DFT results

* gaseous WCp(CO)2, name: dicarbonyl(cyclopentadienyl)tungsten: ωB97M-V//ωB97X-D3(BJ) (remark: a ground state's spin is unsure) W 5d character of the excess-electron orbital in the relaxed anion 69 %, C 2p character of the excess-electron orbital in the relaxed anion 18 %, O 2p character of the excess-electron orbital in the relaxed anion 11 %, r_rms (added-electron orbital, anion at its optimized geometry) 1.8 Å
* gaseous WO2(OMe)2, name: dimethoxodioxotungsten: ωB97M-V//ωB97X-D3(BJ) W 5d character of the excess-electron orbital in the relaxed anion 64 %, O 2p character of the excess-electron orbital in the relaxed anion 18 %, W 6s character of the excess-electron orbital in the relaxed anion 10 %, fraction of the relaxed anion's excess-electron orbital outside the occupied free-atom shells 4 %, r_rms (added-electron orbital, anion at its optimized geometry) 1.6 Å
* gaseous WMe6, name: hexamethyltungsten: ωB97M-V//ωB97X-D3(BJ) W 5d character of the excess-electron orbital in the relaxed anion 86 %, H 1s character of the excess-electron orbital in the relaxed anion 10 %, r_rms (added-electron orbital, anion at its optimized geometry) 1.5 Å
* gaseous WSCl2, name: dichlorosulfidotungsten: ωB97M-V//ωB97X-D3(BJ) (remark: a ground state's spin is unsure) W 5d character of the excess-electron orbital in the relaxed anion 72 %, W 6s character of the excess-electron orbital in the relaxed anion 26 %, r_rms (added-electron orbital, anion at its optimized geometry) 1.6 Å
* gaseous WOCl4(NHMe2), name: tetrachloro(dimethylamine)oxotungsten: ωB97M-V//ωB97X-D3(BJ) W 5d character of the excess-electron orbital in the relaxed anion 68 %, Cl 3p character of the excess-electron orbital in the relaxed anion 28 %, r_rms (added-electron orbital, anion at its optimized geometry) 1.7 Å
* gaseous WO2(NMe2)2, name: bis(dimethylamido)dioxotungsten: ωB97M-V//ωB97X-D3(BJ) W 5d character of the excess-electron orbital in the relaxed anion 62 %, O 2p character of the excess-electron orbital in the relaxed anion 12 %, N 2p character of the excess-electron orbital in the relaxed anion 9 %, W 6s character of the excess-electron orbital in the relaxed anion 6 %, r_rms (added-electron orbital, anion at its optimized geometry) 1.7 Å